Calculated properties

- Cs<sub>2</sub>TlCd<sub>2</sub>Br<sub>7</sub> (space group I4/mmm): r2SCAN+rVV10 electrons per atom (filled shells, Cs 5p) 6.0, band centre from the valence band top (filled shells, Cs 5p) -6.79 eV, electrons per atom (filled shells, Tl 6s) 2.0, band centre from the valence band top (filled shells, Tl 6s) -3.44 eV, electrons per atom (filled shells, Tl 6p) 0.7, electrons per atom (filled shells, Cd 4d) 10